First-principles data

Ti6HfAl (No. 187), 1/1 SL by r2SCAN meta-GGA -> energy of formation -0.08 eV per atom
Zr4FeCo (No. 97) by DFT-LDA (remark: doubtful: it includes the strain energy of another functional's geometry) -> energy of formation -0.22 eV per atom